[PBEsol] Be2ZnCdO4 (Pm): electron effective mass m* = 0.31 m₀
[PBEsol] CrOF, two-dimensional (2D) nanosheet: electron effective mass m* = 0.64 m₀
[rev-vdW-DF2] GeSb2Se2Te2, two-dimensional (2D) nanosheet, biaxial strain ε_∥ = +1.2%: electron effective mass m* = 0.10 m₀
[GFN1-xTB (tight binding)] C3Si2 (R3m), under biaxial strain of +0.5% in the (0001) plane: electron effective mass m* = 0.62 m₀
[PBE+D3(BJ)] CsKO (F-43m): electron effective mass m* = 0.38 m₀
[PBEsol] Sr2TiSnO6 (Fm-3m), -2% biaxial strain in the (001) plane: electron effective mass m* = 2.22 m₀
[PBEsol] Ge5SiN8 (R-3m): electron effective mass m* = 0.40 m₀
[PBEsol] CdAg6Cl8 (Fm-3m): electron effective mass m* = 0.27 m₀